DFT results

orthorhombic MgCd2Se2S (Cmc2_1), ion: Ag, by: interstitial, directions: 1; r2SCAN+rVV10 (on a learned potential's structures, which DFT didn't relax again where its forces were small, with any size correction from that potential's own relaxations); diffusion barrier of interstitial silver along the most favourable path 0.33 eV